Calculated properties

Q: What does HSE give for the point defect Nb<sub>Al</sub> in hcp Al (P6<sub>3</sub>/mmc) (with 3.12% niobium) (remark: doubtful: the k-mesh, or the interpolation on it, may be too coarse)?
A: The density of states within about 0.4 eV of the Fermi energy is 0.295 states/eV per atom.

Task: estimate the LDA result for the point defect Bi<sub>Ni</sub> in tetragonal HfNi<sub>2</sub>Si<sub>2</sub> (I4/mmm) (1 in every 10 substituted) (remark: doubtful: it includes the strain energy of another functional's geometry).
Answer: ΔE<sub>sub</sub> 5.87 eV

Q: What does r²SCAN give for the (11-20) facet of trigonal CsLiSnCl<sub>6</sub> (P312) (6.5 Å thin film)?
A: The E<sub>surf</sub> is 0.07 J/m².

Task: estimate the r²SCAN result for rhombohedral YInSe<sub>2</sub> (R3m).
Answer: theoretical direct gap E<sub>g</sub>,dir 2.128 eV

Q: What does r²SCAN+SOC give for the (110) facet of tetragonal Ca<sub>5</sub>Zn<sub>4</sub>Ge (P4/mmm) (10.1 Å thin film) (remark: doubtful: it includes the strain energy of another functional's geometry)?
A: The E<sub>surf</sub> is 0.72 J/m².

Q: What does PET-OMat-S (machine-learned potential) give for the (110) facet of cubic SrAuBi (F-43m) (10.0 Å thin film)?
A: The E<sub>surf</sub> is 0.47 J/m².

Q: What does GGA-PBEsol give for the (010) facet of orthorhombic PuOsB<sub>4</sub> (Cmmm) (14.1 Å thin film) (remark: not the ground state)?
A: The ⟨d<sub>NN</sub>⟩ is 1.986 Å, the film thickness measured between the outermost atomic centers is 13.09 Å and the separation of the closest pair of atoms is 1.742 Å.

Task: estimate the HSE result for rhombohedral LiSbS<sub>2</sub> (R-3).
Answer: theoretical largest energy gap near the Fermi level 1.926 eV and theoretical E<sub>gap</sub> (HOMO-LUMO) 1.926 eV

Q: What does GGA-PBEsol give for the point defect Sn<sub>Si</sub> (q = 0) (site 3 of 6) in monoclinic Si<sub>3</sub>Ge<sub>2</sub>Sn (Pm) (24 atoms per supercell, pure elements as reference)?
A: The defect formation energy is 0.22 eV.

Q: What does HSE give for orthorhombic Al<sub>4</sub>NP<sub>2</sub>Sb (Pmm2)?
A: The theoretical band gap is 0.00 eV.

Q: What does optB88-vdW give for the (100) surface of TaNb2C3 (P4/nmm) (4.7 Å film) (remark: doubtful: it includes the strain energy of another functional's geometry)?
A: The E<sub>surf</sub> is 3.55 J/m².

Task: estimate the N12 result for trigonal Pb<sub>6</sub>S<sub>5</sub>Se (P-3m1).
Answer: theoretical largest energy gap near the Fermi level 0.602 eV and theoretical E<sub>gap</sub> (HOMO-LUMO) 0.602 eV

Q: What does vdW-DF3-opt2 give for the point defect Ga<sub>As</sub> (q = 0) (site 1 of 2) in tetragonal Ga<sub>4</sub>As<sub>3</sub>Sb (I-42m) (40 atoms per supercell, pure elements as reference) (remark: doubtful: it includes the strain energy of another functional's geometry)?
A: The defect formation energy is 1.63 eV.

Q: What does HSE12s give for the (110) facet of tetragonal GdCrO<sub>4</sub> (I4<sub>1</sub>/amd) (5.1 Å thin film)?
A: The largest atomic spin magnetic moment is 6.943 μ_B.

Q: What does HSE give for monoclinic CdHg<sub>2</sub>S<sub>3</sub> (Cc)?
A: The mean atomic volume is 25.8 Å³/atom.

Q: What does r²SCAN give for the (11-20) facet of trigonal CaAlSiH (P3m1) (4.1 Å thin film)?
A: The E<sub>surf</sub> is 1.00 J/m².

Task: estimate the GGA-PBEsol result for the point defect Bi<sub>Fe</sub> in cubic Co<sub>2</sub>FeSi (Fm-3m) (with 12.5% bismuth).
Answer: unit-cell parameter a 5.638 Å, average distance from the dopant site to its 8 nearest neighbors 2.545 Å and per-atom volume change ΔV/V<sub>0</sub> 3.949 %

Q: What does r²SCAN+rVV10 give for a nanosheet of monoclinic ScTl<sub>5</sub>S<sub>4</sub> (C2/m) (1 ML)?
A: The direction-averaged hole mass m<sub>h</sub> (harmonic mean) is 0.288 mₑ.

Q: What does r²SCAN give for the (100) facet of orthorhombic CdSe (Pmmn) (4.3 Å thin film)?
A: The IP is 6.17 eV.
Experiment gives CdSe (wurtzite, P63mc) an ionisation energy of 6.5 eV.

Q: What does r²SCAN give for SrTaNO2 (Ima2)?
A: The median of the energy distribution of optical transitions is 5.729 eV.

Q: What does HSE give for the point defect Pd<sub>Hf</sub> (q = 0) in hexagonal HfTaPd<sub>6</sub> (P6<sub>3</sub>/mmc) (32 atoms/cell)?
A: The density of states within about 0.4 eV of the Fermi energy is 0.257 states/eV per atom.

Task: estimate the HSEsol result for the (110) facet of cubic ZrAu<sub>2</sub>Al (Fm-3m) (7.0 Å thin film) (remark: doubtful: it includes the strain energy of another functional's geometry).
Answer: E<sub>surf</sub> 1.60 J/m²

Q: What does HSE give for the point defect P<sub>Cu</sub> (q = 0) in hexagonal Sr<sub>2</sub>CoCuP<sub>2</sub> (P-6m2) (24 atoms/cell) (remark: doubtful: the run may have ended in a false, metastable or unconverged electronic or spin state)?
A: The density of states within about 0.4 eV of the Fermi energy is 0.187 states/eV per atom, the spin polarization near E<sub>F</sub> is -1.02 %, the total magnetization of the cell is 7.639 μ_B and the largest atomic spin magnetic moment is 2.001 μ_B.

Task: estimate the GGA-PBEsol result for a (110) film of Ga2NP (about 9 Å thick (on the ordered crystal's own axes), with Sb for the outermost P).
Answer: theoretical band gap 1.42 eV